rock salt mercury telluride was studied in r2SCAN+rVV10, where its D(E) averaged from about 0.2 eV below to about 0.2 eV above E_F equals 0.559 states/eV per atom and its Fermi velocity averaged over the Fermi surface equals 7.975 10⁵ m/s.
In2AlNAs2 (Imm2) (+2.4% shear strain between [001] and [010]) was studied in PBEsol, where its D(E) averaged from about 0.2 eV below to about 0.2 eV above E_F equals 0.094 states/eV per atom, its strain-induced change in total energy equals 1.454 meV per atom and its shear component of the stress tensor equals 0.917 GPa.
Within PBE, ZrTi (Pm-3m) (on the lattice of ZrRh) is found to have a D(E) averaged from about 0.2 eV below to about 0.2 eV above E_F of 1.754 states/eV per atom and a Fermi velocity averaged over the Fermi surface of 3.606 10⁵ m/s.
Within WC, δ-tungsten mononitride (P-6m2) is found to have a D(E) averaged from about 0.2 eV below to about 0.2 eV above E_F of 0.508 states/eV per atom and a Fermi velocity averaged over the Fermi surface of 7.143 10⁵ m/s.
Within LDA, BiNbSe4 (P-4m2) (remark: doubtful) is found to have a D(E) averaged from about 0.2 eV below to about 0.2 eV above E_F of 0.344 states/eV per atom.
Within LAK, MoPtS4 (P-6m2) is found to have a D(E) averaged from about 0.2 eV below to about 0.2 eV above E_F of 0.477 states/eV per atom.
Within PBEsol, Sr2CuSbO6 (Fm-3m) (+2% uniaxial strain along [001], other dimensions held) is found to have a D(E) averaged from about 0.2 eV below to about 0.2 eV above E_F of 0.348 states/eV per atom, a max. atomic spin moment m_s of 0.000 μ_B, a strain-induced change in total energy of 2.110 meV per atom and an axial stress under uniaxial loading (tensile positive) of 2.910 GPa.
Within WC, Mo2Al (I4/mmm) (on the lattice of Cr2Al) is found to have a D(E) averaged from about 0.2 eV below to about 0.2 eV above E_F of 0.969 states/eV per atom and a Fermi velocity averaged over the Fermi surface of 3.232 10⁵ m/s.
FeB-type HfSi (Pnma) (+1.2% biaxial strain in the (100) plane) was studied in PBEsol, where its D(E) averaged from about 0.2 eV below to about 0.2 eV above E_F equals 0.219 states/eV per atom, its strain-induced change in total energy equals 4.171 meV per atom and its direction-averaged in-plane stress σ_ip (positive for tension) equals 3.400 GPa.
Within r2SCAN+rVV10, B2 CoFe is found to have a D(E) averaged from about 0.2 eV below to about 0.2 eV above E_F of 0.348 states/eV per atom, a Fermi velocity averaged over the Fermi surface of 6.590 10⁵ m/s, a spin polarization near the Fermi level of -25.32 % and a max. atomic spin moment m_s of 3.019 μ_B. In experiments on it, the ordered moment is 2.9 μB (for Fe, ordered alloy, neutron diffraction and magnetometer).
SrRh2 (Fd-3m) was studied in PBEsol+SOC, where its D(E) averaged from about 0.2 eV below to about 0.2 eV above E_F equals 1.132 states/eV per atom.
Within PBE, ZrAl (R-3m) is found to have a D(E) averaged from about 0.2 eV below to about 0.2 eV above E_F of 0.878 states/eV per atom and a Fermi velocity averaged over the Fermi surface of 4.041 10⁵ m/s.